Calculated properties

compound & symmetry & theory & result & experiment \\
\hline
Ca2Cu2I & R-3m & phonons alone in PBEsol, at 300 K & electron MFP at 300 K 8.4 nm & - \\
LaTiTaO6 & P212121 & r2SCAN & ΔEf -3.5 eV per atom & - \\
Ni3Ga4Si3 & Im-3m & a learned potential, quasi-harmonic to first order, on a structure that the potential relaxed and DFT didn't & thermal expansion coefficient along the c axis at 300 K from a machine-learned potential 16.2 10⁻⁶/K & - \\
RhPdBe2 & Cmcm & r2SCAN & density 8.75 g/cm³; E_hull (compound itself excluded from the hull) -13 meV atom⁻¹; atomisation energy per atom 4.96 eV per atom; density of states at the Fermi level 0.23 per eV per atom & - \\
TaFe2 & I4/mmm & r2SCAN, from the Fermi surface & mean intraband plasma frequency 4.83 eV & - \\
ScO(OH)·H2O & P21 & r2SCAN+D4 & ΔEf -2.1 eV per atom & Sc(OH)3 (Im-3): formation enthalpy = -1363.6 kJ/mol (298 K) \\
Sc6WO12 & R-3 & r2SCAN & average LTC at 300 K excluding isotope scattering, from r2SCAN Boltzmann transport calculations 6.00 W/mK; 4ph scattering rate Γ_4ph normalised by the total rate for heat-carrying modes at 300 K (BTE with r2SCAN force constants) 7 % & - \\
TlRu3Te3 & P63/m & r2SCAN+rVV10 & net magnetization 0.0 μB per atom & - \\
La4Lu & R-3m & r2SCAN & max. atomic moment 0.25 μB; μ0M 0.01 T; modulus of the electron spin polarization P(EF) 25 % & - \\
NaLuF4 & Cmc21 & r2SCAN+rVV10 & average volume per atom 16 Å³ per atom & - \\
Th5In3 & I4/mcm & r2SCAN & net magnetization 0.3 μB per atom & - \\
RbKSn4 & F-43m & r2SCAN & width of the photon-energy interval showing hyperbolic behaviour 0.00 eV; chroma √(a*² + b*²) 9; L* value 94; a* (redness/greenness) -1; CIE b* 8; minimum plasma energy over polarizations 7.28 eV & - \\
Sc3TlN & Pm-3m & phonons alone in PBEsol, at 300 K & electron MFP at 300 K 10.5 nm & - \\
K2GeAs2 & Ibam & r2SCAN+rVV10 & main component Vzz of the arsenic EFG tensor -22.36 10²¹ V/m²; field-gradient asymmetry (Vxx − Vyy)/Vzz at the As nucleus 0.75; ν_NQR(⁷⁵As) 91.7 MHz; ⁷⁵As quadrupolar coupling constant CQ 168.14 MHz & - \\
KTa(PO4)2 & C2/m & r2SCAN & optical permittivity ε_opt 2.89 & - \\
InCl & Fm-3m & optB86b-vdW & calculated VBM–CBM gap 1.4 eV & - \\
Y2BiPo & R-3m & PBEsol & ρph(300 K) along the most conductive axis 28.68 μΩ·cm; ratio of the resistivity along the least conductive direction to that along the most conductive 1.12; resistivity due to phonon scattering at 77 K, calculated with Ziman's formula 6.04 μΩ·cm; temperature coefficient of the phonon-limited resistivity at 300 K 0.35 % per K; τ_Drude(300 K) 9.4 fs; plasma frequency (PBEsol) 4.19 eV & - \\
Ba9HfSn8O27 & R-3 & r2SCAN & effective hole mass mh* along the direction of largest mass 2.11 m_e; splitting between the top two valence bands at the VBM 0.00 eV; minimum energy separation to the next conduction band for states near the CBM 3.12 eV; smallest energy separation to the next band among states near the valence band maximum 0.00 eV; absolute CBM offset between spin channels 0.00 eV; depth of the highest opposite-spin valence state below the valence band maximum 0.00 eV & - \\
Sr2GaTaO6 & I4/m & Boltzmann equation in r2SCAN & relative coherence contribution to the lattice thermal conductivity at 300 K (BTE, r2SCAN) 13 %; average κL at 300 K (BTE, r2SCAN) 4.31 W/mK; ratio of maximum to minimum directional lattice thermal conductivity at 300 K from the Boltzmann transport equation with the r2SCAN functional 1.24; r2SCAN BTE phonon thermal conductivity κph in the direction of poorest heat conduction at 300 K 3.99 W/mK; average phonon broadening relative to mode frequency at 300 K from the BTE with the r2SCAN functional 3.1 %; r2SCAN lattice thermal conductivity at 300 K for a grain size of 20 nm 3.3 W/mK & - \\
RbPdH4 & P4/mmm & r2SCAN+rVV10 & ΔEf -0.2 eV per atom & - \\
Al3Ge5Si2As2 & P-4m2 & r2SCAN & net magnetization 0.0 μB per atom & - \\
NaOCN & R3m & optB86b-vdW & density 1.92 g/cm³; E_hull (compound itself excluded from the hull) 29 meV atom⁻¹ & density = 1.937 g/cm³ (F5_1 type) \\
KIF6 & R-3 & HSE06 & calculated minimum vertical gap between the valence and conduction bands 5.14 eV & - \\
NaPdH2 & P4/mmm & r2SCAN & density 5.06 g/cm³; E_hull (compound itself excluded from the hull) -10 meV atom⁻¹; atomisation energy per atom 2.77 eV per atom; density of states at the Fermi level 0.13 per eV per atom & - \\